monoclinic Cl₄HfZr in #6 by optB88-vdW => mixing enthalpy with respect to R3m ZrCl₂ and R3m HfCl₂ -0.231 meV per atom